{"compound": "Cr₂Si₂O₇", "space_group": "C2/m", "system": "neutral Si vacancy, supercell size: 33 atoms", "method": "DFT (LDA)", "remark": "not the ground state", "calculated ε(lowest unoccupied) − ε(highest occupied) [eV]": 0.135}
{"compound": "Hg₄Zn₃Se₂Te₅", "space_group": "Cm", "system": "Ga at the Hg position (site 3 of 4), substitution level 1/12", "method": "DFT-PBEsol", "calculated ε(lowest unoccupied) − ε(highest occupied) [eV]": 0.000}
{"compound": "cubic ZnSe", "system": "Sn at the Se position, substitution level 1/16", "method": "DFT-PBEsol", "calculated ε(lowest unoccupied) − ε(highest occupied) [eV]": 0.000}
{"compound": "InGa₂As₃", "space_group": "P-4m2", "system": "neutral In-on-Ga antisite defect (site 2 of 3), supercell size: 24 atoms", "method": "PBEsol+D3", "calculated ε(lowest unoccupied) − ε(highest occupied) [eV]": 0.119}
{"compound": "PtGeTe", "space_group": "Pca2₁", "system": "neutral Te-on-Ge antisite defect, supercell size: 24 atoms", "method": "DFT-HSE06", "calculated ε(lowest unoccupied) − ε(highest occupied) [eV]": 0.000}
{"compound": "TiSi2-type RuAl₂", "system": "Nb at the Ru position, substitution level 1/8", "method": "HSE12", "remark": "doubtful: the moment doesn't fit the electron count, so bands are partly filled on this k-mesh", "calculated ε(lowest unoccupied) − ε(highest occupied) [eV]": 0.000, "total spin moment ms of the cell [μB]": 2.75, "maximum spin magnetic moment on a single atom [μB]": 1.157}
{"compound": "CoC₄N₂H₈O₄", "space_group": "C2/m", "system": "neutral interstitial H, supercell size: 38 atoms", "method": "DD-r2SCANH", "calculated ε(lowest unoccupied) − ε(highest occupied) [eV]": 1.629, "total spin moment ms of the cell [μB]": 5, "maximum spin magnetic moment on a single atom [μB]": 2.739}
{"compound": "CdSnGeO₅", "space_group": "C2/c", "system": "neutral Sn vacancy, supercell size: 32 atoms", "method": "DFT-HSE06", "calculated ε(lowest unoccupied) − ε(highest occupied) [eV]": 0.050, "total spin moment ms of the cell [μB]": 4, "maximum spin magnetic moment on a single atom [μB]": 0.908}
{"compound": "Hg₅ZnS₃Se₃", "space_group": "P3m1", "system": "Cl at the S position (site 3 of 3), substitution level 1/9", "method": "vdW-DF", "calculated ε(lowest unoccupied) − ε(highest occupied) [eV]": 0.000}
{"compound": "In₂Ga₅As₆Sb", "space_group": "R3m", "method": "MS-PBEl", "calculated ε(lowest unoccupied) − ε(highest occupied) [eV]": 0.000}
{"compound": "Cu₂HgSnTe₄", "space_group": "I-42m", "system": "As at the Sn position, substitution level 1/4", "method": "DFT-HSE06", "calculated ε(lowest unoccupied) − ε(highest occupied) [eV]": 0.000}
{"compound": "CaWO₄", "space_group": "I4₁/a", "system": "vanadium at the Ca position, substitution level 1/8", "method": "DFT-PBEsol", "calculated ε(lowest unoccupied) − ε(highest occupied) [eV]": 0.490}
{"compound": "InGa₄BAs₆", "space_group": "P-4m2", "system": "neutral As vacancy (next to 4 Ga), supercell size: 24 atoms", "method": "DFT-HSE06", "calculated ε(lowest unoccupied) − ε(highest occupied) [eV]": 0.000}
{"compound": "Pb₄Sn₃S₅Se₂", "space_group": "Cm", "system": "Sb at the Sn position (site 1 of 3), substitution level 1/9", "method": "DFT-HSE06", "calculated ε(lowest unoccupied) − ε(highest occupied) [eV]": 0.000}
{"compound": "Ba₂SrWO₆", "space_group": "C2/m", "system": "P at the O position (5-fold site), substitution level 1/24", "method": "DFT-PBEsol", "calculated ε(lowest unoccupied) − ε(highest occupied) [eV]": 0.282}
{"compound": "Y₂GeCl₂", "space_group": "R-3m", "method": "DFT (LDA)", "calculated ε(lowest unoccupied) − ε(highest occupied) [eV]": 0.000}
{"compound": "In4Se3S", "space_group": "Pmm2", "system": "Ge substituting for In (site 4 of 4), 1 in 16", "method": "HSE06+D3(BJ)", "calculated ε(lowest unoccupied) − ε(highest occupied) [eV]": 0.000}
{"compound": "InGaAlSb₃", "space_group": "P3m1", "system": "neutral In vacancy (site 2 of 2), supercell size: 36 atoms", "method": "DFT-HSE06", "calculated ε(lowest unoccupied) − ε(highest occupied) [eV]": 0.000}
{"compound": "ordered Ga₀.₂₅Al₀.₇₅As", "space_group": "P3m1", "system": "neutral Ga-on-As antisite defect (site 4 of 4), supercell size: 32 atoms", "method": "vdW-DF-C09", "calculated ε(lowest unoccupied) − ε(highest occupied) [eV]": 0.000}
{"compound": "LiHg₁₁Se₆Te₆", "space_group": "Cm", "system": "closely spaced impurity pair", "method": "DFT-PBEsol", "calculated ε(lowest unoccupied) − ε(highest occupied) [eV]": 0.000}
{"compound": "β-Ga₂O₃", "system": "Ni at the Ga position (6-fold site), doped with 12.5% nickel", "method": "HISS", "calculated ε(lowest unoccupied) − ε(highest occupied) [eV]": 3.151, "total spin moment ms of the cell [μB]": 1, "maximum spin magnetic moment on a single atom [μB]": 0.895}
{"compound": "Sb₂AsS₂", "space_group": "C2/m", "system": "Pt at the As position, substitution level 1/6", "method": "optB88-vdW", "calculated ε(lowest unoccupied) − ε(highest occupied) [eV]": 0.000}
{"compound": "ScZn₃GaO₆", "space_group": "R3m", "system": "neutral Zn vacancy (site 3 of 3), supercell size: 33 atoms", "method": "DD-RSH-CAM", "calculated ε(lowest unoccupied) − ε(highest occupied) [eV]": 2.305, "total spin moment ms of the cell [μB]": 2, "maximum spin magnetic moment on a single atom [μB]": 0.829}
{"compound": "GeBi₄Te₇", "space_group": "P-3m1", "system": "Pt at the Bi position (site 2 of 2), substitution level 1/12", "method": "rVV10", "calculated ε(lowest unoccupied) − ε(highest occupied) [eV]": 0.000}